DFT results

* tetragonal BaSr₂Ca₃ in P4/mmm: DFT-HSE06 electronic DOS in a window of about ±0.2 eV centered on the Fermi energy 1.128 states/eV per atom
* Sn5C in P3m1: DFT (LDA) electronic DOS in a window of about ±0.2 eV centered on the Fermi energy 0.210 states/eV per atom
* tetragonal PdPtAgGa in I4/mmm: DFT (LDA) electronic DOS in a window of about ±0.2 eV centered on the Fermi energy 0.274 states/eV per atom
* orthorhombic CaLaCu in Cmcm: DFT-HSE06 electronic DOS in a window of about ±0.2 eV centered on the Fermi energy 0.737 states/eV per atom
* cubic HfScZnGa in F-43m: DFT-HSE06 electronic DOS in a window of about ±0.2 eV centered on the Fermi energy 0.346 states/eV per atom, Fermi-surface average of vF 3.970 10⁵ m/s
* trigonal Sn₂SiC in P3m1, -1% uniaxial deformation along [0001]: DFT-HSE06 electronic DOS in a window of about ±0.2 eV centered on the Fermi energy 0.077 states/eV per atom, E(ε) − E(0) 1.292 meV atom⁻¹, uniaxial stress (tension positive) -1.939 GPa
* W3Mo in P4/mmm: DFT-HSE06 electronic DOS in a window of about ±0.2 eV centered on the Fermi energy 0.346 states/eV per atom, Fermi-surface average of vF 7.132 10⁵ m/s
* MgZr2C in R-3m, on the lattice of MgTi2C: r2SCAN+SOC electronic DOS in a window of about ±0.2 eV centered on the Fermi energy 0.310 states/eV per atom, Fermi-surface average of vF 4.047 10⁵ m/s